Simulation summary

According to HSE06@PBE, the Bi$_{2}$O$_{2}$Se(101) surface (I4/mmm) (3.7 Å film) has an electron affinity (EA) of 3.18 eV.
According to PBE+D3(BJ), a two-dimensional crystal of Br3ClCuMg (Cm) (1 layer thick) (remark: doubtful) has an electron affinity (EA) of 6.45 eV.
According to HSE06 hybrid DFT, a neutral molybdenum vacancy (V$_{\mathrm{Mo}}$) (next to 3 S and 3 Te) in a sheet of Mo$_{4}$SeS$_{3}$Te$_{4}$ (36-atom cell) (remark: doubtful) has an electron affinity (EA) of 5.25 eV.
At the PBE+D3(BJ) level, a nanosheet of SnSSe (Cm) (1 layer) (remark: doubtful) shows an electron affinity (EA) of 5.20 eV.
According to r2SCAN+D3(BJ), a nanosheet of In$_{2}$SeS (P3m1) (2 layers) has an electron affinity (EA) of 4.49 eV.
At the GGA-PBEsol level, the VTaO$_{5}$(010) surface (P2$_{1}$/m) (7.4 Å film) shows an electron affinity (EA) of 4.92 eV.
At the GGA-PBEsol level, the AlScO$_{3}$(100) surface (C2/m) (10.6 Å film) shows an electron affinity (EA) of 4.54 eV.
At the HSE06 hybrid DFT level, the CaSrPBr(110) surface (P4/mmm) (6.1 Å film) shows an electron affinity (EA) of 2.19 eV.
According to GGA-PBEsol, a nanosheet of SnGeSb$_{4}$Se$_{8}$ (remark: doubtful) has an electron affinity (EA) of 5.42 eV.
According to GGA-PBEsol, the tetragonal ZrO$_{2}$(100) surface (5.4 Å film) has an electron affinity (EA) of 2.38 eV. In experiments on ZrO2 (phase not stated), the electron affinity is 2.5 eV.
According to SCAN, the beta-Si$_{3}$N$_{4}$(0001) surface (4.4 Å film) has an electron affinity (EA) of 4.54 eV. In the lab, Si3N4 (amorphous) shows an electron affinity of 2 eV.
According to GGA-PBEsol, a nanosheet of B$_{6}$C$_{3}$SeS$_{2}$ (remark: doubtful) has an electron affinity (EA) of 3.69 eV.
At the r2SCAN+D3(BJ) level, a nanosheet of In$_{4}$Se$_{3}$S (Cm) (2 layers) (remark: doubtful) shows an electron affinity (EA) of 4.37 eV.
According to GGA-PBE, the Al$_{5}$PAs$_{4}$(100) surface (Imm2) (4.0 Å film) has an electron affinity (EA) of 3.67 eV.
At the GGA-PBEsol level, a neutral S vacancy (next to 3 Bi) in a sheet of SnBiSbS4 (28-atom cell) shows an electron affinity (EA) of 5.05 eV.
According to GGA-PBE, the SiGeO$_{4}$(100) surface (P2$_{1}$) (8.8 Å film) has an electron affinity (EA) of 5.75 eV.